## Pbca Hf0.5Zr0.5O2 doped with 6.25% Al on the cation sublattice, with 1.56% charge-compensating plus 3.12% uncompensated vacancies on the O sublattice, cell and ions relaxed to zero stress, single Hf15Zr15Al2O61 SQS cell
r2SCAN+rVV10 results
volume per cation site: 32.72 Å³

## β-Si3N4(0001) covered with NH2 (6.0 nm⁻²) and NH (6.0 nm⁻²), band of the bend of NH bonded to two Si (the lower in wavenumber of 2 such; one mode per cell) at the reacting site before the step N-H* + SiMe2(NMe2)2 → N-SiMe(NMe2)2* + CH4, 1.5 nm² surface cell
r2SCAN+rVV10 results
remark: not checked against measurements; less sure, as it couples to atoms that were held
infrared intensity (per cell, field normal to the surface): 0.1 km/mol

## zircon-type ZrSiO4, Al_Si defect
DD-RSH-CAM results
remark: a lower state may be missing; this method missed its lab check on levels
zero phonon line (electron capture at charge 0): 6.13 eV
relaxation energy (electron capture at charge 0): 1.56 eV
mean phonon energy (electron capture at charge 0): 62 meV
lower bound on the Huang Rhys factor (electron capture at charge 0): 25.2
classical barrier to nonradiative capture (electron capture at charge 0): 3.34 eV
emission peak if radiative (electron capture at charge 0): 4.57 eV

## the reaction Ta((CH3)3CN)(N(CH3)2)3(g) + 2 SiH4(g) → TaSi2(s) + CH3C(CH2)CH3(g) + 2 CH3NCH2(g) + 2 HCN(g) + 15/2 H2(g)
rev-vdW-DF2 results
remark: this method missed its lab check, putting depositions too far uphill
electronic reaction energy: 6.38 eV
reaction free energy with each gas at 1 bar (200 °C): -0.92 eV
reaction free energy with each gas at 1 bar (300 °C): -2.19 eV
reaction free energy with each gas at 1 bar (400 °C): -3.48 eV

## a free-standing (110) film of 7 cation layers cut from polar orthorhombic (Pca21) Hf0.5Zr0.5O2, polar axis c, Hf and Zr in alternate planes, bare
r2SCAN+rVV10 results
remark: not checked against measurements
mean bond length of O bound to 2 cations (at the face with the lower vacuum level): 2.01 Å
mean Bader charge of O bound to 2 cations (at the face with the lower vacuum level): -1.26 e
mean bond length of O bound to 3 cations (at the face with the lower vacuum level): 2.11 Å
mean Bader charge of O bound to 3 cations (at the face with the lower vacuum level): -1.31 e

## HfO2 [P21/c], tensile loading ∥ [101], lateral and shear stresses relaxed, baddeleyite structure, a < b < c, monoclinic angle β = 100°
HSE06 on r2SCAN geometries results
remark: the same calculation in r2SCAN missed its lab check
ideal tensile strength (estimated at r2SCAN's peak strain): 8.72 GPa

## InGaZnO4 with an amorphous structure, one He atom, in the ring of 3 Ga, 1 Zn and 4 O forming one cell's limiting constriction, whose centre lies 1.67 Å from the nearest atom of the undistorted network, shortest contact 2.05 Å for He···O
r2SCAN on r2SCAN+rVV10 geometries results
remark: not checked against measurements; a learned potential made the glass
barrier to permeation (highest point of the easiest path through the glass, relative to the free gas): 1.45 eV
barrier to diffusion (highest point of the easiest path through the glass, relative to the lowest site): 0.97 eV

## bare Co(0001) substrate, ordered monolayer of the phosphonic acid C11H25O3P (R-PO(OH)2 → RPO3H* + ½ H2, R = undecyl), areal density 3.81 nm⁻², 1-molecule supercell
rev-vdW-DF2 results
remark: not checked against measurements
reaction energy per molecule (from the uncoated surface and the gas, negative if favourable): -2.47 eV
reaction energy per area (from the uncoated surface and the gas, negative if favourable): -9.4 eV/nm²
work function of the uncoated surface: 5.22 eV

## Nb3Te [Pm-3n], structure optimized with r2SCAN
DFT (PBEsol) results
product ρλ of resistivity and mean free path (constant mean free path): 12.4 ×10⁻¹⁶ Ω m²

## Sm-doped m-HfO2 (P21/c), 18.8 cat% Sm, with 4.69% compensating O vacancies, cell and ions relaxed to zero stress, single Hf26Sm6O61 SQS cell
hybrid DFT (HSE06) results
remark: not checked against measurements
shortest edge of the pseudocubic cell: 5.223 Å
middle edge of the pseudocubic cell: 5.226 Å
longest edge of the pseudocubic cell: 5.359 Å

## AlNi [Pm-3m], unsupported 0.61-nm-thick nanosheet with (110) faces, made, 3 atomic planes, ordered array of 8.6 F adatoms per nm² on the upper surface
DFT (r2SCAN) results
remark: this method missed its lab check on elements' work functions
work function (mean of the top and bottom faces): 4.98 eV

## α-cristobalite SiO2(101) with 4.9 single Si-OH groups per nm², reaction O-ZrCl3* + H2O + H2O → O-ZrCl2(OH)* + HCl + H2O (co-reactant's ligand exchange; following O-H* + ZrCl4 → O-ZrCl3* + HCl; the grafted Zr is bonded to one O and one OH of the surface), 1.63 nm² supercell
r2SCAN+rVV10 results
remark: this method missed its lab check on barriers
activation barrier (from the adsorbed state): 1.35 eV
transition-state energy (relative to the separated reactants): -0.56 eV
reverse barrier (from the adsorbed products): 0.18 eV
overall barrier (largest rise from any state to a later one, desorption included): 2.17 eV